Task: estimate the HSE06 on r2SCAN geometries result for an O atom (bonded to 2 In and 1 Zn; 3.30 Å from the defect) at interstitial H (charge -1; as H on metal; nearest metals In at 1.7 Å, Zn at 2.3 Å, Ga at 3.0 Å, In at 3.4 Å and In at 3.4 Å) in amorphous In-Ga-Zn oxide (In:Ga:Zn = 2:1:1) (remark: such values missed their lab check; a learned potential made the glass; usually not the lowest form at this charge).
Answer: quadrupole coupling C_Q of ¹⁷O 4.87 MHz

Q: What does CCSD(T)//ωB97X-D3(BJ) give for gaseous MoO2(OMe) (name: methoxodioxomolybdenum) (remark: not checked against measurements)?
A: The vertical ionization energy is 8.78 eV, the adiabatic ionization energy is 8.53 eV, the vertical electron affinity is 1.59 eV, the adiabatic electron affinity is 1.87 eV and the anion vertical detachment energy is 1.91 eV.

Task: estimate the HSE06-D3(BJ)//r2SCAN+rVV10 result for the etch reaction ZrO2(s) + 4 Hacac(g) → Zr(acac)4(g) + 2 H2O(g) of ZrO2 in its bulk form (P21/c) (remark: only r2SCAN+rVV10 has a lab check's verdict).
Answer: overall reaction energy per atom removed 0.34 eV

Task: estimate the rev-vdW-DF2 result for the reaction Al(CH3)2Br* → Al(CH3)Br* + CH3* on Al-terminated γ-TiAl(110) (remark: this method missed its lab check; the saddle has no imaginary mode on a rigid slab).
Answer: activation barrier from the adsorbed reactant 0.00 eV and energy of the transition state relative to the gas-phase reactant -1.34 eV

Task: estimate the r2SCAN result for the 96 O atoms in low-density amorphous InGaZnO4 (4.75 g/cm³) (melt-quench model no. 8, without defects) (remark: not checked against measurements; a learned potential made the glass).
Answer: mean initial-state O 1s binding-energy shift (of the 7 bonded to 2 Ga and 1 Zn, relative to the mean of all) 0.16 eV, mean initial-state O 1s binding-energy shift (of the 10 bonded to 1 Ga and 2 Zn, relative to the mean of all) -0.13 eV, mean initial-state O 1s binding-energy shift (of the 17 bonded to 2 In and 1 Ga, relative to the mean of all) 0.01 eV, mean initial-state O 1s binding-energy shift (of the 5 bonded to 2 In, 1 Ga and 1 Zn, relative to the mean of all) 0.27 eV, mean initial-state O 1s binding-energy shift (of the 6 bonded to 2 In and 1 Zn, relative to the mean of all) -0.37 eV and mean initial-state O 1s binding-energy shift (of the 4 bonded to 2 In and 2 Zn, relative to the mean of all) -0.11 eV

Task: estimate the harmonic transition-state theory on rev-vdW-DF2 result for the reaction Si(CH3)2(N(C(CH3)(NCH(CH3)2))(CH(CH3)2))* → Si(CH3)(N(C(CH3)(NCH(CH3)2))(CH(CH3)2))* + CH3* on Cu(111) (remark: this method missed its lab check on barriers; a lower path, on which other bonds change too, may exist; the barrier may be too low, as DFT didn't follow the whole path).
Answer: log10 of the forward rate constant in s⁻¹ (200 °C) -2.6, log10 of the forward rate constant in s⁻¹ (300 °C) 0.1, log10 of the forward rate constant in s⁻¹ (400 °C) 2.1 and log10 of the backward rate constant in s⁻¹ (300 °C, per site at unit coverages) 5.3

Task: estimate the transition-state theory on r2SCAN+rVV10 result for the ligand transfer F* + AlCl(CH3)2 → CH3* + AlFCl(CH3), which hands CH3 to a top In atom (originally bonded to 3 O and 3 F) on bixbyite-structure In2O3(111) fluorinated to 3.4 F per nm² (1.78 nm² supercell) (remark: this method missed its lab check on barriers; a higher saddle may lie on the way; the barrier may be largely the molecule's release from another site; the products lie above the transition state).
Answer: log10 of the rate constant of crossing the barrier in s⁻¹ (from the adsorbed state, 150 °C) -8.5, log10 of the rate constant of crossing the barrier in s⁻¹ (from the adsorbed state, 250 °C) -4.6 and log10 of the rate constant of crossing the barrier in s⁻¹ (from the adsorbed state, 350 °C) -1.8

Task: estimate the rev-vdW-DF2 result for the reaction CH3NH* → CH3* + NH* on Si-terminated ZrSi2(021) (axes c < a < b) (remark: this method missed its lab check).
Answer: activation barrier from the adsorbed reactant 2.24 eV

Task: estimate the RPBE ΔSCF on r2SCAN+rVV10 geometries result for a surface Ru atom (bonded to 9 Ru, and to S of the adsorbate; 1.2 Å below the adsorbate-free surface's top heavy atom) beside intact adsorbed HexSH on (2×2)-O/Ru(0001) (0.25 ML, hcp hollow) (0.99 nm⁻² coverage) (remark: its lab check passed, but had no case like this).
Answer: core-level Ru 3d5/2 binding energy (from the Fermi level, calibrated to one measured line) 279.69 eV and core-level Ru 3d5/2 binding-energy shift (relative to the substrate's own line) -0.31 eV

Task: estimate the r2SCAN+rVV10 result for Ca-doped tetragonal (P42/nmc) Hf0.5Zr0.5O2 with Ca on 3.12% of cation sites and compensating vacancies on 1.56% of O sites (zero stress, one Zr16Hf15CaO63 special quasirandom structure (SQS)).
Answer: effective coordination number of Ca 6.7, mean bond length of Ca 2.320 Å, effective coordination number of Hf 6.5, mean bond length of Hf 2.134 Å, effective coordination number of Zr 6.7 and mean bond length of Zr 2.157 Å

Task: estimate the PBEsol ΔSCF on r2SCAN+rVV10 geometries result for an I atom (bonded to Ti; one of 4 alike) of gaseous titanium tetraiodide (TiI4) (isolated molecule).
Answer: core-level I 3d5/2 binding energy (from the vacuum level, calibrated to one measured line) 626.17 eV and core-level I 3d5/2 binding-energy shift (relative to I bonded to H in gaseous HI) -1.39 eV

Q: What does transition-state theory on rev-vdW-DF2//r2SCAN+rVV10 (no better than guessing on published processes) give for the initial uptake of bis(ethylcyclopentadienyl)ruthenium after the inhibitor N,N-dimethylaniline (100 Pa; a full layer wherever it stays) on bare Ru(0001) surface versus an amorphous Si3N4 surface with 4.3 NH2 per nm² and 4.3 NH per nm² (p_precursor = 10 Pa) (remark: this method missed its lab check on sticking probabilities; first steps on ideal surfaces, not a film's selectivity; one patch of a glass that a learned potential made; the slab has a lower form; this approach missed its lab check on selectivity; uptake on Ru(0001) is rough; uptake on Si3N4 is rough)?
A: The log10 of the uptake rate on Ru(0001) over that on Si3N4 (150 °C) is 10.9, the log10 of the uptake rate on Ru(0001) over that on Si3N4 (250 °C) is 8.8 and the log10 of the uptake rate on Ru(0001) over that on Si3N4 (350 °C) is 7.4.

Q: What does r2SCAN + Boltzmann transport with a constant mean free path give for LuZn3 (Pnma) (r2SCAN structure, axes b < a < c) (remark: this method missed its lab check)?
A: The apparent carrier density from the size of the mean Hall coefficient at 295 K is 2.14 ×10²² cm⁻³ and the Hall mobility at 295 K per nm of mean free path is 1.80 cm²/(V s).

Task: estimate the optB88-vdW//rev-vdW-DF2 result for the decomposition of surface-bound SiH2N(CH3)2 to surface-bound N(CH3)2 and SiH2 on silicon-terminated tetragonal MoSi2(112) (remark: not checked against measurements).
Answer: reaction energy (each species adsorbed separately) 0.08 eV

Q: What does r2SCAN+rVV10 give for an m-HfO2 (-111) slab in vacuum (P21/c, 5 cation layers) (O adatoms bound as peroxide, 1 per 44 Å² on each surface) (remark: not checked against measurements)?
A: The surface energy (mean of both faces, relative to the crystal and free O2 at 0 K) is 1.57 J/m2, the energy relative to the bulk monoclinic (P21/c) phase and free O2 at 0 K is 426.8 meV per cation, the energy change from the bare film (per O added as a peroxide, taking up O2, negative if favorable) is 0.176 eV, the magnitude of the difference between its faces' vacuum levels is 0.00 eV and the change in ionisation energy from the bare film (from the bulk band edge, mean of both faces) is 0.19 eV.

Q: What does LAK ΔSCF on r2SCAN geometries give for an In atom (with a share of the trapped electrons; neighbours O at 2.13, 2.23, 2.32 and 2.64 Å; nearest metal In at 2.88 Å; 2.04 Å from the defect) at an O vacancy holding one H (charge -1; as H on metal; the missing O was bonded to 4 In; nearest metals In at 2.0 Å, In at 2.1 Å, In at 2.2 Å, In at 2.8 Å and Ga at 3.3 Å) in amorphous ternary oxide containing indium and gallium in a mole ratio of 1 to 2 (remark: not checked against measurements; a learned potential made the glass; metals trap two of the electrons, and in HSE06 such forms are almost never as stable as charge +1; without the cell's charged background, about 0.2 eV higher per unit of positive charge)?
A: The core-level In 3d binding-energy shift (relative to its element's mean in the defect-free film) is -0.02 eV.